First-principles data

MoPtNi4 (space group F-43m, no. 216), nickel-site zinc (Zn_Ni), 1 of 16 replaced by PET-OMat-S (machine-learned potential) => energy of substitution -0.10 eV
Ag2HgGeTe4 (space group I-4, no. 82), mercury-site aluminum (Al_Hg), 1 of 4 replaced by PET-MAD-S 1.6 (machine-learned potential) => energy of substitution -0.86 eV